We ran r2SCAN on orthorhombic VCu3Te2Se2 (010) [Cmm2] (terminated by half a plane of Cu over Se, from the bulk band edges) and found that its ionization energy is 4.36 eV.

We ran HSE06 on monoclinic V2Ca2O7 (010) [C2/m] (terminated by Ca over 2 O, from the bulk band edges) and found that its ionization energy is 6.73 eV.